crystal	space group	case	method	remark	result
hexagonal pentatitanium trisilicide	P63/mcm, hexagonal	iridium atom occupying a silicon lattice site, rich limits from the elemental reference phases or the onset of spontaneous vacancy formation, neglecting secondary compound phases	optB86b-vdW on r2SCAN geometries	not checked against measurements	heat of solution of bulk iridium at the Ti-rich limit -1.28 eV; heat of solution of bulk iridium at the Si-rich limit 0.79 eV
amorphous In-Ga-Zn oxide (In:Ga:Zn = 2:1:3)	-	Zn atom (bonded to 4 O at 1.97 to 2.07 Å), defect-free, quenched sample 7	DFT (r2SCAN)	such values missed their lab check; a learned potential made the glass	⁶⁷Zn quadrupole coupling C_Q (eQV_zz/h) -17.2 MHz; EFG asymmetry parameter η 0.82
decomposition of adsorbed Rh(CH2CHCH2)(CO)2 to adsorbed Rh(CH2CHCH2)(CO) and adsorbed CO on Rh(211) with 11.2 preadsorbed H atoms per nm²	-	supercell area of 1.07 nm²	RPBE//rev-vdW-DF2	it binds differently on the clean surface	transition-state destabilization relative to the clean surface, both energies referenced to the gas (positive = less stable) 1.31 eV
a-InGaZnO (In:Ga:Zn = 1:3:2)	-	Zn atom (bonded to 4 O; 2.86 Å from the defect) at an O vacancy holding two H (charge +2; as one H on metal and a hydroxyl; the missing O was bonded to 1 Ga and 3 Zn; nearest metals Zn at 1.8 Å, Zn at 1.9 Å, Ga at 2.2 Å, Zn at 2.9 Å and Ga at 3.3 Å)	HSE06 on r2SCAN geometries	such values missed their lab check; a learned potential made the glass	⁶⁷Zn quadrupole coupling C_Q (eQV_zz/h) 15.7 MHz
clean hexagonal La2O3(0001)	-	ordered monolayer of the alcohol C4H10O (R-OH → RO* + H*, R = butyl, H* on a surface anion)	optB88-vdW on rev-vdW-DF2 geometries	this kind of calculation missed its lab check; at one density or more, includes a rearrangement of the surface	molecular areal density of lowest energy per molecule (candidates 2.99, 3.74 and 4.99) 3.74 molecules/nm²
Ga-Zn-O in the amorphous phase (Ga:Zn at. ratio 5:1)	-	Ga atom (with a share of the trapped electrons; neighbours O at 1.85, 1.89 and 2.01 Å; nearest metal Ga at 2.41 Å; 2.44 Å from the defect) at interstitial H (charge -1; as a hydroxyl; nearest metals Ga at 2.4 Å, Ga at 2.5 Å, Ga at 2.6 Å, Ga at 3.1 Å and Ga at 3.2 Å)	HSE06 ΔSCF on r2SCAN geometries	not checked against measurements; a learned potential made the glass; metals trap two of the electrons; includes a lasting rearrangement of the glass; without the cell's charged background, about 0.2 eV higher per unit of positive charge	ΔE_B(Ga 2p) with respect to the pristine-film Ga average -0.29 eV
O loss from CH3C(O)2CHC(CH3)O* to give acac* + O* on Pt(111)	-	acac: acetylacetonate	RPBE//rev-vdW-DF2	not checked against measurements	ΔE_rxn (species adsorbed separately) -0.07 eV
amorphous Ga-Zn oxide (Ga:Zn = 2:1)	-	O atom (bonded to 2 Ga and 1 Zn; 3.73 Å from the defect) at an O vacancy holding one H (charge -1; as H on metal; the missing O was bonded to 2 Ga and 2 Zn; nearest metals Ga at 1.6 Å, Ga at 2.1 Å, Zn at 2.4 Å, Zn at 3.3 Å and Zn at 3.4 Å)	DFT (r2SCAN)	such values missed their lab check; a learned potential made the glass; metals trap two of the electrons; includes a lasting rearrangement of the glass	¹⁷O quadrupole coupling constant (C_Q) 4.62 MHz; EFG asymmetry parameter η 0.29
wurtzite GaN	P63mc	interstitial Ir, charge -1, atom: Ga with 2 N at 1.86 to 1.90 Å and 1 Ir at 2.19 Å, 2.2 Å from the defect	PBEsol ΔSCF on r2SCAN geometries	such values missed their lab check, which had only other elements	Ga 2p binding energy shift with respect to the pristine bulk -0.40 eV
gaseous GeOCl	-	name: chlorooxogermanium	G0W0@ωB97X-D3(BJ)//ωB97X-D3(BJ)	not checked against measurements	binding energy of occupied level 1, counted from the highest, with levels of like energy grouped 10.6 eV; binding energy of occupied level 2, counted from the highest, with levels of like energy grouped 11.2 eV; binding energy of occupied level 3, counted from the highest, with levels of like energy grouped 11.6 eV; binding energy of occupied level 4, counted from the highest, with levels of like energy grouped 12.0 eV; binding energy of occupied level 5, counted from the highest, with levels of like energy grouped 12.9 eV; binding energy of occupied level 6, counted from the highest, with levels of like energy grouped 13.0 eV
bare Ru(0001)	-	surface Ru atom (bonded to 9 Ru, and to Br of the adsorbate; level with the adsorbate-free surface's top heavy atom; one of 3 alike) beside intact adsorbed SiBr4, coverage 0.99 per nm²	r2SCAN on r2SCAN+rVV10 geometries	at best metastable, as a reacted form is lower	Bader atomic charge q(Ru) in the electronic ground state 0.00 e; Bader atomic charge q(Ru) in the core-hole final state, hole charge counted -0.27 e
Mo(110) (clean surface)	-	Cl atom (bonded to 3 Mo of the surface) of reacted WOCl4 (split into Cl3OW (on Mo) and Cl (on Mo)), adsorbed at an areal density of 0.89/nm²	PBEsol ΔSCF on r2SCAN+rVV10 geometries	its lab check passed, but had no case like this; other products may be lower	Cl 2p3/2 binding energy (referenced to the Fermi level, calibrated to one measured line) 199.44 eV
anatase titania	I41/amd, tetragonal	scandium atom occupying a titanium lattice site, charge 0, spin 1/2, about C2v symmetry, nucleus: Sc with 6 O at 2.03 to 2.24 Å, part of the defect, 2.24 Å from the atom with the most spin	hybrid DFT (HSE06)	transition-metal guests' couplings missed their lab check; a lower, rearranged state exists	⁴⁵Sc hyperfine tensor eigenvalue closest to zero -9.31 MHz; eigenvalue of the hyperfine matrix A(⁴⁵Sc) with the middle absolute value -9.62 MHz; principal ⁴⁵Sc hyperfine coupling constant (largest in magnitude) -10.2 MHz; core-polarization contribution to the ⁴⁵Sc isotropic hyperfine coupling constant 0.67 MHz
V_O defect in the vicinity of the interface between a-Al2O3 and the (001) surface of SnO	-	2.8 Å into the SnO from interface 2, at a site bonded to 4 Sn, Fermi level at the VBM of SnO, against O2 molecules	HISS	one site in one model; not checked against measurements	defect formation energy in charge state +1 4.30 eV; defect formation energy in charge state 0 4.32 eV
H_i in the interfacial region of GeO2 on Ge(111)	-	2.9 Å into Ge from interface 1, 1 Ge bonds at q = +1, 1 Ge bonds at q = -1	DFT (r2SCAN)	one site in one model; its depth differs with its charge; the same calculation in HSE06 missed its lab check	E_t − E_v (+1/0), Ge 0.18 eV
reaction Ir(EtCp)(cod)(g) + 1/2 CH3OH(g) → Ir(s) + cod(g) + EtCpH(g) + 1/2 HCHO(g)	-	EtCpH: 1-ethylcyclopentadiene, cod: 1,5-cyclooctadiene	ωB97M-V with measured sublimation enthalpies	this method missed its lab check	reaction enthalpy at 298 K 0.69 eV
cluster of 6 Mg atoms on the bare TiC(100) surface	-	most stable structure located, not reacted with the substrate	RPBE	the same calculation in r2SCAN+rVV10 missed its lab check; a larger cell may hold a lower, longer shape	E_b/n relative to isolated adatoms (positive = attractive) 0.65 eV; adatom detachment energy (one atom, final state an isolated adatom) 1.03 eV; energy per metal atom referenced to the bulk phase of the metal 0.22 eV; average binding energy per atom of the supported cluster, free-atom reference (positive = bound) 1.12 eV; fragmentation energy into adsorbed clusters of 4 and 2 atoms 0.96 eV; fragmentation energy into adsorbed clusters of 3 and 3 atoms 1.10 eV
4H-SiC	P63mc	Cl on C's site next to vanadium (V, which isn't a vacancy) on Si's site, on the quasi-cubic site of C and the quasi-cubic site of Si, net spin 2 μB at charge +2 and 3 μB at charge +1	DFT (r2SCAN)	the spin is unsure; such values missed their lab check	lattice relaxation energy in charge state +2, starting from the relaxed structure of charge state +1 0.63 eV; S (q = +2, from the q = +1 geometry) 12; effective vibrational quantum ħΩ at charge +2 along the generalized coordinate Q between charge states +2 and +1 48 meV; lattice relaxation energy in charge state +1, starting from the relaxed structure of charge state +2 0.29 eV; S (q = +1, from the q = +2 geometry) 5.9; effective vibrational quantum ħΩ at charge +1 along the generalized coordinate Q between charge states +2 and +1 39 meV
MgAl2O4 with an amorphous structure	-	reaction Al-O + HF → Al-F + H-O of one molecule with one Al-O bond, at one 1.75 Å bond picked for a low product, with the attacked Al bonded to 4 O, and the leaving O to 2 Al and 1 Mg at angles of 96° and 132° to the bond, in the product	r2SCAN+rVV10	a learned potential made the glass; other bonds change too; the molecule falls apart with no barrier; the attacked bond doesn't fully break	attacked-Al Bader charge 2.50 e; Bader effective charge of the departing O atom -1.53 e; q_Bader(F of the molecule) -0.91 e; Bader charge on the transferred H atom 0.65 e
Ge(111) covered by 1 ML Br (one per top Ge atom)	-	etch step (*Ge)2GeBr2 + HF(g) → (*Ge)GeBr2F + *GeH (HF breaking the Ge-Ge back bond; once the site has reacted with 1 Br2), 1.25 nm² supercell	RPBE//r2SCAN+rVV10	r2SCAN+rVV10 missed its lab check on barriers; a barrierless path may exist; a higher saddle may lie on the way; an adsorbed atom starts beneath the surface; includes the strain of a crowded layer; its electronic state is in doubt; other bonds change too; the path was followed in a higher electronic state; the saddle covers only a later part of the step; the saddle covers only part of the step	barrier height for the reverse reaction 0.79 eV
F-doped 2H-MoTe2 (P63/mmc) with 1% of Te sites substituted (2.6×10²⁰ cm⁻³)	-	bulk layered host, neutral dopants in periodic supercell geometry, lattice held at undoped r2SCAN+rVV10 values, site sym. m, w/o SOC	LAK on r2SCAN+rVV10 geometries	not checked against measurements; another form is close in energy, and other methods may prefer it	dopant-induced VB edge shift (host-core reference) 0.001 eV; unfolded weight at the valence band edge E_v 98 %; fluorine character of the valence band edge 0.1 %; VBM spin splitting (minority − majority) 0.009 eV; dopant-induced CB edge shift (host-core reference) 0.006 eV; retained spectral weight at the conduction band minimum (CBM) 96 %
single Al atom on unsupported pristine trigonal-prismatic (1H) monolayer WSe2 at 4% equibiaxial tensile strain	-	-	RPBE on r2SCAN+rVV10 geometries	the same calculation in r2SCAN+rVV10 missed its lab check; at its deepest site the atom has taken the place of one W, which it pushed off	adsorption energy at the most stable site, relative to the isolated atom (positive = bound) 0.61 eV
Ta at the Σ13 (510)[001] symmetric tilt grain boundary in fcc Cu	-	substituting for Cu, 3.07 solute atoms per nm²	r2SCAN + Landauer transport	this method missed its lab check on pure metals' clean boundaries; may not be converged	solute-induced increase in specific grain boundary resistance 0.345 fΩ m²; resistance–area product (RA) 0.457 fΩ m²; mean electron reflection probability 34.0 %; specific Landauer conductance (per unit area) 0.7451 ×10¹⁵ S/m²
HF2⁻-mediated Si–O bond scission in the SiO2 model cluster Si(OH)2F-OSi(OH)3 in water	-	plus 4 explicit H2O, etchant conc. 1 M, proceeding associatively	ωB97M-V/SMD//B3LYP-D4	this method missed its lab check; the change with temperature is unreliable; the vibrations don't confirm a saddle	overall free-energy barrier ΔG‡ (80 °C, largest climb from the reactants or any earlier minimum) 42.3 kJ/mol; log10 of the Eyring rate constant per bond (s⁻¹) at 80 °C and 1 M etchant 6.6